HSE12s run on cubic TiAl3, +1% [110] uniaxial strain finished: density of states within about 0.2 eV of the Fermi level = 0.499 states/eV per atom, mean Fermi velocity = 5.809 10⁵ m/s, energy relative to the unstrained cell = 0.836 meV/atom, uniaxial stress, positive in tension = 1.804 GPa
r²SCAN run on SrCu2Ga3 in P6/mmm finished: density of states within about 0.2 eV of the Fermi level = 0.268 states/eV per atom, Drude plasma energy (mean over directions) = 6.097 eV, Drude plasma energy (in the basal plane) = 6.103 eV, Drude plasma energy (along c) = 6.084 eV, resistivity times mean free path, ρλ (mean over directions) = 13.33 10⁻¹⁶ Ω m², resistivity times mean free path, ρλ (in the basal plane) = 13.22 10⁻¹⁶ Ω m²
vdW-DF run on La2ScCu in P4mm, in the unit cell of La2ScAg finished: density of states within about 0.2 eV of the Fermi level = 1.548 states/eV per atom, mean Fermi velocity = 2.412 10⁵ m/s
HISS run on PbSi4C in Imm2, -2.4% [010] uniaxial strain finished: density of states within about 0.2 eV of the Fermi level = 0.213 states/eV per atom, energy relative to the unstrained cell = 4.840 meV/atom, uniaxial stress, positive in tension = -3.510 GPa
WC run on InGa2AsSb2 in P3m1, -3.6% equibiaxial strain in (0001) finished: density of states within about 0.2 eV of the Fermi level = 0.121 states/eV per atom
HSE run on ZrMoN2 in Amm2 finished: density of states within about 0.2 eV of the Fermi level = 0.169 states/eV per atom
rVV10 run on HfZr2S2Se2Te2 in Cm, +2.4% biaxial strain parallel to (001), zero out-of-plane strain finished: density of states within about 0.2 eV of the Fermi level = 0.133 states/eV per atom, energy relative to the unstrained cell = 6.686 meV/atom, mean in-plane stress, positive in tension = 1.579 GPa
r²SCAN run on LaNi2Ge2 in I4/mmm finished: density of states within about 0.2 eV of the Fermi level = 0.771 states/eV per atom, Drude plasma energy (mean over directions) = 4.616 eV, Drude plasma energy (in the basal plane) = 4.254 eV, Drude plasma energy (along c) = 5.266 eV, resistivity times mean free path, ρλ (mean over directions) = 11.47 10⁻¹⁶ Ω m², resistivity times mean free path, ρλ (in the basal plane) = 12.60 10⁻¹⁶ Ω m²
r2SCAN+D3(BJ) run on Ga2AlN2As in P3m1 finished: density of states within about 0.2 eV of the Fermi level = 0.092 states/eV per atom
GGA-PBEsol run on SrLa2Au in P4mm finished: density of states within about 0.2 eV of the Fermi level = 1.188 states/eV per atom, shear modulus (Hill average) = 17.13 GPa, Young's modulus (Hill average) = 43.05 GPa, elastic constant C11 = 60.86 GPa, elastic constant C12 = 15.42 GPa, elastic constant C13 = 20.25 GPa
DFT-LDA run on Ti3Ru2Ga in P4/mmm finished: density of states within about 0.2 eV of the Fermi level = 0.606 states/eV per atom
r²SCAN run on CdGa4Bi4O in R3m finished: density of states within about 0.2 eV of the Fermi level = 0.086 states/eV per atom
optB86b-vdW run on Ba4PC in P2/m finished: density of states within about 0.2 eV of the Fermi level = 0.744 states/eV per atom
GGA-PBEsol run on TiW5Sb2 in P-4m2 finished: density of states within about 0.2 eV of the Fermi level = 0.528 states/eV per atom, shear modulus (Hill average) = 109.2 GPa, Young's modulus (Hill average) = 284.8 GPa, elastic constant C11 = 441.6 GPa, elastic constant C12 = 139.8 GPa, elastic constant C13 = 150.1 GPa
r²SCAN run on Ru2Al3 in I4/mmm, -4.5% equibiaxial strain in (110) finished: density of states within about 0.2 eV of the Fermi level = 0.224 states/eV per atom, energy relative to the unstrained cell = 80.77 meV/atom, mean in-plane stress, positive in tension = -23.64 GPa
HSE run on Pd3Au in I4/mmm, -1.5% biaxial strain in the (100) plane finished: density of states within about 0.2 eV of the Fermi level = 0.876 states/eV per atom, mean Fermi velocity = 3.856 10⁵ m/s, energy relative to the unstrained cell = -0.677 meV/atom, mean in-plane stress, positive in tension = 0.661 GPa
r²SCAN run on CuPt in P4/mmm finished: density of states within about 0.2 eV of the Fermi level = 0.928 states/eV per atom, mean Fermi velocity = 4.101 10⁵ m/s
r²SCAN run on PbTe3 in P4/mmm, in the unit cell of SnTe3 (remark: doubtful: the k-mesh, or the interpolation on it, may be too coarse) finished: density of states within about 0.2 eV of the Fermi level = 0.398 states/eV per atom, mean Fermi velocity = 11.34 10⁵ m/s
HSE run on Pt3Se4Te2 in P-3m1 finished: density of states within about 0.2 eV of the Fermi level = 0.184 states/eV per atom
LDA+U run on Ti3TaN in Pm-3m finished: density of states within about 0.2 eV of the Fermi level = 0.550 states/eV per atom
GGA-PBEsol run on Sn2GeSi in Pmm2, at 0.5 GPa finished: density of states within about 0.2 eV of the Fermi level = 0.068 states/eV per atom
MS1 run on CoZnSb in F-43m finished: density of states within about 0.2 eV of the Fermi level = 0.660 states/eV per atom, mean Fermi velocity = 5.966 10⁵ m/s
HSE run on Ba2Ga in I4/mmm finished: density of states within about 0.2 eV of the Fermi level = 0.627 states/eV per atom, mean Fermi velocity = 5.173 10⁵ m/s, shear modulus (Hill average) = 10.46 GPa, Young's modulus (Hill average) = 25.39 GPa, elastic constant C11 = 36.59 GPa, elastic constant C12 = 10.54 GPa
r2SCAN+D3(BJ) run on LiS8 in P-1, under 1.5 GPa finished: density of states within about 0.2 eV of the Fermi level = 0.241 states/eV per atom
HSEsol run on IrB in P4/nmm finished: density of states within about 0.2 eV of the Fermi level = 0.227 states/eV per atom, mean Fermi velocity = 7.032 10⁵ m/s
r²SCAN run on V5Mo2 in I4/mmm finished: density of states within about 0.2 eV of the Fermi level = 1.196 states/eV per atom
GGA-PBEsol run on InGa2PSb2 in P3m1, in the unit cell of InGa2PAs2 finished: density of states within about 0.2 eV of the Fermi level = 0.135 states/eV per atom
r²SCAN run on Cu3Au-type HfPt3 finished: density of states within about 0.2 eV of the Fermi level = 0.059 states/eV per atom
r²SCAN run on Na2Fe2OS2 in I4/mmm (remark: doubtful: the run may have ended in a false, metastable or unconverged electronic or spin state) finished: density of states within about 0.2 eV of the Fermi level = 0.317 states/eV per atom, spin polarisation near the Fermi level = -99.82 %
rSCAN run on CdAg5 in P4/mmm finished: density of states within about 0.2 eV of the Fermi level = 0.266 states/eV per atom
r²SCAN run on RuIrPbO6 in P312, under 8 GPa finished: density of states within about 0.2 eV of the Fermi level = 0.297 states/eV per atom, spin polarisation near the Fermi level = 79.51 %, largest spin moment on one atom = 1.261 μB
WC run on BaCaAuAg in F-43m finished: density of states within about 0.2 eV of the Fermi level = 0.688 states/eV per atom, mean Fermi velocity = 5.044 10⁵ m/s